Simulation summary

At the PET-OMat-S (machine-learned potential) level, Co5 Cu1 Ga4 in P4/mmm (remark: without LO-TO splitting) shows a top zone-centre optical mode of 258 cm^-1.

At the SevenNet-0 (machine-learned potential) level, Rh1 Ru9 in P-6m2 shows a shear modulus (VRH average) of 22.77 GPa, an aggregate Young's modulus Y (VRH) of 66.53 GPa, a stiffness matrix element C11 of 297.4 GPa, a stiffness matrix element C12 of 276.0 GPa, a stiffness matrix element C13 of 260.5 GPa and a stiffness matrix element C33 of 372.3 GPa.

According to r2SCAN+D3(BJ), F1 I3 Si1 in Pnma (at 4.5 GPa) has a volume of 29.2 Å³/atom.

According to HSE06, C4H7BrINTe2 in Cc has a ρ of 2.987 g/cm^3, an average nearest-neighbor distance ⟨dNN⟩ of 1.472 Å, a unit-cell parameter a of 18.56 Å, a b lattice parameter of 6.529 Å, a c-axis lattice parameter of 13.31 Å and a β (conventional cell) of 132.9 degrees.

At the rSCAN level, Li2 Pb1 Si1 in F-43m shows a calculated energy gap of 0.00 eV.

In experiments on Fe3Ga (Fm-3m), the ordered moment is 2.18 μB (for Fe, 298 K, site D). According to r2SCAN+rVV10, L12 Fe3Ga in Pm-3m has a DOS within ~0.2 eV of EF of 0.389 states/eV per atom, a mean Fermi speed of 3.528 10⁵ m/s, a spin polarization near EF of -47.02 % and a maximum atom-resolved spin moment of 2.537 μB.

At the GGA-PBEsol level, Co4 Ga3 V1 in Cmmm (Cmmm order with 42% unlike pairs) shows a formation energy from the elements of -0.33 eV/atom.

At the r²SCAN level, Cd1 N2 Si1 in I-42d (+2.4% biaxial strain in the (001) plane, other dimensions held) shows a strain energy per atom of 16.98 meV per atom and an average in-plane normal stress (+ tensile, − compressive) of 9.381 GPa.

According to PET-OMat-S (machine-learned potential), La4Ni3PtO10 in P-1 has a shear modulus (VRH average) of 41.72 GPa, an aggregate Young's modulus Y (VRH) of 112.7 GPa, a Poisson's ratio (Voigt–Reuss–Hill average) of 0.350, a polycrystalline P-wave velocity of 4.938 km s⁻¹, an isotropic aggregate VS of 2.371 km s⁻¹ and a Debye temperature ΘD from the average sound velocity of 333.2 K.

At the GGA-PBEsol level, Cr1 I6 Mg1 Rb1 in P312 shows a formation energy from the elements of -1.03 eV/atom.

According to LAK, Cl4 Li2 Mg1 in Cmmm has a volume of 19.5 Å³/atom.

At the HSE06 level, Hf3 Sn1 in Pm-3n shows a calculated energy gap of 0.00 eV.

At the PET-OMat-S (machine-learned potential) level, Mn2InGe in P4/mmm shows a volume of 15.2 Å³/atom.

At the GGA-PBEsol level, a sheet of Pb2SSe (-1.6% biaxial strain in its plane) shows an average nearest-neighbor distance ⟨dNN⟩ of 2.732 Å, a thickness between the outermost atoms of 2.818 Å, a shortest bond length from S to its first coordination sphere of 2.680 Å and a longest S–neighbour distance in the first coordination sphere of 2.963 Å.

According to r2SCAN+D3(BJ), Al1 Ga3 Se1 Te3 in Cm (+0.5% biaxial strain in the (001) plane) has a calculated min. direct gap of 1.081 eV.

According to r2SCAN+SOC, C2 P2 Ti3 V1 in P-3m1 (remark: doubtful: it includes the strain energy of another functional's geometry) has a formation energy from the elements of -1.08 eV/atom.